Calculated properties

At the r2SCAN+rVV10 level, NaBr2 (I4/mmm) shows a volume of 28.6 Å³ per atom.

According to DFT (PBEsol), InTiZrC (#187) has a volume of 16.3 Å³ per atom.

At the r2SCAN+rVV10 level, CuScSi (#62) shows a volume of 15.4 Å³ per atom.

According to r2SCAN+rVV10, Ca2MgSb2 (P-3m1) has a volume of 30.3 Å³ per atom.

According to r2SCAN meta-GGA, AlPd5P (#123) has a volume of 14.7 Å³ per atom.

At the r2SCAN meta-GGA level, copper germanium sulfide (#36) shows a volume of 18.3 Å³ per atom.

According to r2SCAN meta-GGA, InPtLi2 (#216) has a volume of 15.8 Å³ per atom.

At the r2SCAN meta-GGA level, AuReP4 (#12) shows a volume of 17.1 Å³ per atom.